We ran LDA on a MgNiP(100) slab (space group #129) (11.3 Å thick layer) and found that its density of states within about 0.2 eV of the Fermi level is 0.584 states/eV per atom.

We ran r2SCAN on a CaHfIr(100) slab (space group #129) (9.0 Å thick layer) and found that its density of states within about 0.2 eV of the Fermi level is 0.850 states/eV per atom.

When an Y2Co2Zn(100) slab (space group #71) (4.0 Å thick layer) is calculated with N12, the density of states within about 0.2 eV of the Fermi level is 0.889 states/eV per atom.

We ran r2SCAN on a Pd5Au2Zn2(001) slab (space group #12) (11.3 Å thick layer) and found that its density of states within about 0.2 eV of the Fermi level is 0.536 states/eV per atom.

We ran PBEsol on the (100) surface of CaGa2Al2 (space group P4/nmm) (8.6 Å film) and found that its density of states within about 0.2 eV of the Fermi level is 0.397 states/eV per atom.

When a Mg2Ga2Al3(100) slab (space group #12) (14.2 Å thick layer) is calculated with HSE06, the density of states within about 0.2 eV of the Fermi level is 0.308 states/eV per atom.

When a Zr2NbIn(110) slab (space group #123) (5.0 Å thick layer) is calculated with rMS-RPBEl, the density of states within about 0.2 eV of the Fermi level is 1.222 states/eV per atom.

When Nb4Pt (space group #69) is calculated with r2SCAN+SOC, the density of states within about 0.2 eV of the Fermi level is 1.037 states/eV per atom.